Calculated properties

Compound; Space group; Case; Theory; Result
Ir₂CrGe; Fm-3m, no. 225; -; PET-OMat-S (machine-learned potential); V/N 14.4 Å^3/atom
ZnPbTe₂; R3m, no. 160; under biaxial strain of +1% in the (0001) plane; rSCAN; conduction-band effective mass 0.18 m_e
AlIn₅P₅Sb; P3m1, no. 156; [1-100] axis strained uniaxially by +1%; PET-OMat-S (machine-learned potential); V/N 27.0 Å^3/atom
Mn₃MoB₄; Pm, no. 6; -; MGGAC; calculated bandgap energy 0.00 eV